DFT results

r2SCAN gives Mg on Zn's site next to a vacancy of O in InGaZnO4 (P2/m) (with its cations ordered, on the O site with 3 In + 1 Zn neighbours at a mean 2.12 Å, net spin 0 μB at charge +2 and 1 μB at charge +1) (remark: one charge is never the lowest (negative U); the pair isn't bound at some charges; such energies were too low in their lab check) a vertical photoionisation energy for electron release from charge state +1 of 1.13 eV and a vertical optical emission energy, defect to valence band, charge +1 before capture of 0.66 eV.
PBEsol ΔSCF on r2SCAN geometries gives a Zr substitutional on Hf complexed with the H interstitial in monoclinic hafnium oxide (P21/c) (charge -1, atom: Zr with 1 H at 1.98 Å and 7 O at 2.07 to 2.35 Å, part of the defect) (remark: such values missed their lab check, which had only other elements) a Zr 3d core-level shift with respect to Zr_Hf in the 0 charge state of -0.60 eV.